Calculated properties

HSE06 predicts that O vacancy in the vicinity of the a-InGaZnO₄/a-SiO₂ interface (model no. 2) (5.2 Å from interface 1 in a-InGaZnO₄, coordinated by 1 Ga, 1 In and 2 Zn) (remark: one site in one model) has a net spin magnetic moment in charge state 0 of 0.00 μB and a shortest Ga-Zn distance across the vacancy in charge state 0 of 2.42 Å.

HSE06 gives V_Si near SiO₂/4H-SiC on the polar (0001) and (000-1) faces (SiO₂/4H-SiC(0001) (Si face) interface 1, site in the 4H-SiC 5.8 Å from the interface, 4 C neighbours) (remark: one site in one model; the defect moves or rebonds away from this site) a net spin magnetic moment in charge state +1 of 1 μB, a shortest C-C distance across the vacancy in charge state +1 of 1.52 Å and a peak single-atom spin from Hirshfeld population analysis, on C, in the +1 charge state of 0.47 μB.

HSE06 gives substitutional point defect Cu_N in an unsupported h-BN monolayer (remark: such sites, shapes and spins missed their lab check) a net spin polarization N_↑ − N_↓ in the 0 charge state of 0.0 μB, a nearest-neighbour Cu–B distance in charge state 0 of 1.97 Å, a QB(Cu) at q = 0 of -0.03 e, a net spin polarization N_↑ − N_↓ in the -1 charge state of 1 μB, a nearest-neighbour Cu–B distance in charge state -1 of 1.99 Å and a QB(Cu) at q = -1 of -0.20 e.

HSE06 predicts that Ti-site S in free-standing TiS₃ single layer (remark: such sites, shapes and spins missed their lab check) has a net spin polarization N_↑ − N_↓ in the +1 charge state of 1 μB, a net spin polarization N_↑ − N_↓ in the 0 charge state of 0.0 μB and a net spin polarization N_↑ − N_↓ in the -1 charge state of 1 μB.

HSE06 gives oxygen vacancy with 2 incorporated hydrogen atoms near the interface of amorphous HfO₂ on amorphous In₂O₃ (at a depth of 0.6 Å in amorphous In₂O₃ from interface 1) (remark: one site in one model; the passivant doesn't stay bonded at the defect) a net spin magnetic moment in charge state +4 of 0.00 μB.

HSE06 predicts that H interstitial near the Si₄O₅N₂–Si(001) interface (0.5 Å deep in the amorphous Si₄O₅N₂ measured from interface #1, number of Si bonds 1 for charge +1 e and 1 for charge -1 e) (remark: one site in one model) has a net spin magnetic moment in charge state +1 of 0.00 μB, a length of the shortest bond formed by the H atom, with Si, charge state +1 of 1.478 Å and a partial charge of the hydrogen atom from intrinsic atomic orbitals, charge state +1 of -0.12 e.

rev-vdW-DF2 predicts that one neon atom on suspended defect-free monolayer 1H-TaS₂ (translocation transition state) has a net spin moment of 0.00 μB.

HSE06 predicts that Ga-site W with added H close to the a-HfO₂/a-InGa₃Zn₂O₈ interface (at a depth of 1.5 Å in amorphous InGa₃Zn₂O₈ from interface 1) (remark: one site in one model) has a net spin magnetic moment in charge state +4 of 0.00 μB.

HSE06 predicts that Ga_S in free-standing monolayer 2H-WS₂ (remark: such sites, shapes and spins missed their lab check) has a net spin polarization N_↑ − N_↓ in the +1 charge state of 0.0 μB, a nearest-neighbour Ga–W distance in charge state +1 of 3.36 Å, a QB(Ga) at q = +1 of 0.60 e, a net spin polarization N_↑ − N_↓ in the 0 charge state of 1 μB, a nearest-neighbour Ga–W distance in charge state 0 of 3.22 Å and a QB(Ga) at q = 0 of 0.48 e.

HSE06 predicts that substrate-free 1L 2H-MoSe₂ containing an intralayer Ni interstitial (remark: the same atoms are lower as another defect; such sites, shapes and spins missed their lab check) has a net spin polarization N_↑ − N_↓ in the +1 charge state of 1 μB, a nearest-neighbour Ni–Se distance in charge state +1 of 2.27 Å, a QB(Ni) at q = +1 of -0.03 e, a net spin polarization N_↑ − N_↓ in the 0 charge state of 0.0 μB, a nearest-neighbour Ni–Se distance in charge state 0 of 2.25 Å and a QB(Ni) at q = 0 of -0.10 e.

HSE06 predicts that a vacancy of S beside a vacancy of S across the layer in free-standing monolayer SnS (puckered) (remark: such sites, shapes and spins missed their lab check) has a net spin polarization N_↑ − N_↓ in the +2 charge state of 0.0 μB, a net spin polarization N_↑ − N_↓ in the +1 charge state of 1 μB, a net spin polarization N_↑ − N_↓ in the 0 charge state of 0.0 μB, a net spin polarization N_↑ − N_↓ in the -1 charge state of 1 μB and a net spin polarization N_↑ − N_↓ in the -2 charge state of 0.0 μB.

HSE06 gives an O vacancy with 2 N in place of 2 O beside it near the interface of amorphous HfO2 on amorphous In3GaZn2O8 (0.5 Å into the amorphous In3GaZn2O8 from interface 1) (remark: one site in one model) a net spin magnetic moment in charge state +1 of 1 μB and a peak single-atom spin from Hirshfeld population analysis, on N, in the +1 charge state of 0.79 μB.

HSE06 gives O_i near the a-HfO₂/a-SiO₂ interface (2.2 Å into the amorphous SiO2 from interface 2, bonded to 1 O + 1 Si at charge 0, bonded to 1 Hf + 1 Si at charge -2) (remark: one site in one model; the defect moves or rebonds away from this site) a net spin magnetic moment in charge state -1 of 1 μB, a length of the shortest bond formed by the O atom, with Si, charge state -1 of 1.697 Å, a partial charge of the oxygen atom from intrinsic atomic orbitals, charge state -1 of -0.88 e and a peak single-atom spin from Hirshfeld population analysis, on O, in the -1 charge state of 0.49 μB.

HSE06 gives free-standing ML WSi₂N₄ with W incorporated on an interior N lattice site (remark: such sites, shapes and spins missed their lab check) a net spin polarization N_↑ − N_↓ in the +1 charge state of 0.0 μB, a net spin polarization N_↑ − N_↓ in the 0 charge state of 1 μB, a net spin polarization N_↑ − N_↓ in the -1 charge state of 0.0 μB and a net spin polarization N_↑ − N_↓ in the -2 charge state of 3 μB.

HSE06 predicts that an O vacancy with added 2 H near the interface of amorphous Al2O3 on amorphous InGaZn4O7 (2.2 Å into the amorphous InGaZn4O7 from interface 1) (remark: one site in one model) has a net spin magnetic moment in charge state 0 of 0.00 μB.

HSE06 predicts that the H interstitial at the SiO₂/Si₀.₇₅Ge₀.₂₅(110) interface (Si₀.₇₅Ge₀.₂₅ strained to Si) (on the a-SiO₂ side, 5.2 Å from interface 2, bonds: 1 O at charge +1, 1 Si at charge -1) (remark: one site in one model; its depth differs with its charge) has a net spin magnetic moment in charge state -1 of 0.00 μB, a length of the shortest bond formed by the H atom, with Si, charge state -1 of 1.535 Å and a partial charge of the hydrogen atom from intrinsic atomic orbitals, charge state -1 of -0.28 e.